Computed values

| compound | space group | case | measured | theory | remark | result |
|---|---|---|---|---|---|---|
| delafossite CuScO2 | R-3m | (10-10) surface, 3.7 Å film | - | GGA-PBE | - | electron work function 4.43 eV |
| alpha-Al$_2$O$_3$ | R-3c | - | formation enthalpy -1675.7 kJ/mol (α) | GGA-PBE | - | E$_f$ -3.02 eV per atom |
| ordered In$_{0.4}$Ga$_{0.4}$Al$_{0.2}$As | R3m | (11-20) surface plane, 6.2 Å thick film | - | GGA-PBEsol | - | average nearest-neighbor distance ⟨d$_{NN}$⟩ 2.480 Å; distance between the top and bottom atomic planes of the slab 4.845 Å; separation of the closest pair of atoms 2.424 Å |
| S3 Sb2 | R-3m | 2D sheet, number of layers: 3 | - | PBE+D3(BJ) | - | cleavage energy E$_{cl}$ 0.36 J/m^2 |
| ordered GeS$_{0.5}$Te$_{0.5}$ | Cm | (010) surface plane, 12.1 Å thick film | - | GGA-PBE | - | electron affinity (EA) 4.06 eV |
| cubic InN | - | - | - | PET-OMAD-S (machine-learned potential) | - | maximum phonon frequency at Γ (simulation cell) 557.4 cm-1 |
| Cd1 Ge1 N2 | R3m | (11-20) surface plane, 6.7 Å thick film | - | LDA | - | E$_{vac}$ − E$_{VBM}$ 5.65 eV |
| rock-salt TiN | Fm-3m | (001) surface plane, 6.4 Å thick film | - | WC | - | DOS near E$_F$ (about ±0.2 eV) 0.399 states/eV per atom |
| Se1 Te1 | C2 | P-for-Te substitution (PTe) (site 2 of 2), substituted fraction x = 1/18 | undoped Se0.5Te0.5 (alloy, P3121): optical gap 0.75 eV (approximate, nominal composition, optical absorption) | GGA-PBE | - | calculated widest band gap in the vicinity of the Fermi level 0.248 eV; calculated energy separation between the highest filled and lowest empty states 0.000 eV |
| HfS3 | P21/m | - | - | PBE+D3(BJ) | - | conduction-band effective mass 0.64 m0 |
| In2 N5 Sc2 Y1 | Immm | (010) surface plane, 4.7 Å thick film | - | PET-OMAD-S (machine-learned potential) | - | γ$_{surf}$ 0.93 J/m^2 |
| Nb1 Se2 | - | 2D sheet, -0.75% in-plane biaxial strain | - | GGA-PBEsol | doubtful | DOS near E$_F$ (about ±0.4 eV) 0.705 states/eV per atom |
| Co1 Rh1 | P-6m2 | - | - | PET-OMat-S (machine-learned potential) | - | shear modulus (VRH average) 107.5 GPa; Hill-averaged Young's modulus 256.8 GPa; stiffness matrix element C11 298.4 GPa; stiffness matrix element C12 62.96 GPa; stiffness matrix element C13 56.02 GPa; stiffness matrix element C33 312.1 GPa |
| Ba1 N2 | C2/c | C-for-N substitution (CN), substituted fraction x = 1/16 | - | LDA | - | DOS near E$_F$ (about ±0.4 eV) 0.493 states/eV per atom |
| HfO2 | P42/nmc | N substituting for O, under -2% of biaxial strain in the (001) plane, 25% N | - | WC | doubtful: the moment doesn't fit the electron count, so bands are partly filled on this k-mesh | net spin magnetic moment per cell 0.744 μB; largest local magnetic moment (spin contribution) 0.517 μB |
| alpha-GaN | - | P-for-N substitution (PN), substituted fraction x = 1/18 | undoped GaN (2H, P63mc): band gap 3.4 eV | GGA-PBE | - | calculated widest band gap in the vicinity of the Fermi level 1.306 eV; calculated energy separation between the highest filled and lowest empty states 1.306 eV |
| Hf1 Mo3 N6 Nb2 | P-6m2 | C-for-N substitution (CN) (site 1 of 3), x_C = 16.7% | - | PBE+SOC | - | DOS near E$_F$ (about ±0.4 eV) 0.416 states/eV per atom |
| Cd6 S2 Se1 Te3 | Cm | - | - | vdW-DF | - | E$_f$ -0.59 eV per atom |
| Be3 Co1 Fe1 Zn3 | P-4m2 | - | - | LDA | - | DOS near E$_F$ (about ±0.4 eV) 0.563 states/eV per atom; spin polarization around the Fermi energy -14.17 %; largest local magnetic moment (spin contribution) 1.478 μB |
| C15 CaAl2 | Fd-3m | Ge substituting for Al, 1 in 16 | - | r²SCAN | - | substitutional energy -0.24 eV |
| Ge1 N2 O1 Si1 | Cc | - | - | HSE | - | calculated band-gap energy 5.68 eV |
| ordered CdSe$_{0.5}$Te$_{0.5}$ | Pmn2$_1$ | Bi-for-Te substitution (BiTe), x_Bi = 12.5% | - | r²SCAN | - | unit cell dimension a 4.411 Å; b-axis length 7.872 Å; c-axis lattice parameter 7.384 Å; average nearest-neighbor distance at the 4-coordinate dopant site 2.869 Å; lattice volume change on a per-atom basis 0.266 % |
| ordered PtSSe$_{0.5}$Te$_{0.5}$ | P3m1 | neutral S monovacancy (VS) (site 2 of 2), 24-atom cell, μ$_i$ = μ$_i$(pure element) | - | PET-OMAD-S (machine-learned potential) | doubtful: it includes the strain energy of another functional's geometry | formation energy E$_f$ 1.93 eV |
| Ga1 Se1 | C2/m | 2D sheet, number of layers: 2 | - | r2SCAN+D3(BJ) | - | cleavage energy E$_{cl}$ 0.28 J/m^2 |
| ordered Li$_2$Zr$_{0.5}$Ti$_{0.5}$SiO$_5$ | P4mm | - | - | revTPSS | - | conduction-band effective mass 1.84 m0 |
| theta-Al$_2$Cu | - | (100) surface plane, 6.1 Å thick film | - | GGA-PBE | - | γ$_{surf}$ 1.27 J/m^2 |
| Al3PAs2 | Imm2 | (010) surface, 6.0 Å film | - | MACE-MPA-0 (machine-learned potential) | - | γ$_{surf}$ 0.64 J/m^2 |
| NbMo3Se8 | Pmm2 | - | - | PBE+D3(BJ) | - | volume 20.0 Å³ per atom |
| Sn2GeSi2 | Imm2 | As substituting for Si (site 3 of 4), 25% As | - | LDA | - | DOS near E$_F$ (about ±0.4 eV) 0.191 states/eV per atom |
| Nb2Cr2CN | P21/m | (010) surface, 9.1 Å film | - | GGA-PBEsol | doubtful: a missing or small moment may come from starting with too little spin, or none | γ$_{surf}$ 3.34 J/m^2 |
| ordered In$_{0.8}$Ga$_{0.2}$As | Imm2 | (100) surface plane, 4.3 Å thick film | - | GGA-PBE | - | electron affinity (EA) 3.64 eV |
| Mg2HfSiAs4 | I-4 | - | - | SevenNet-l3i5 (machine-learned potential) | - | transverse sound velocity v$_t$ of the polycrystalline aggregate 1.673 km/s; Debye temperature Θ$_D$ from the average sound velocity 189.6 K |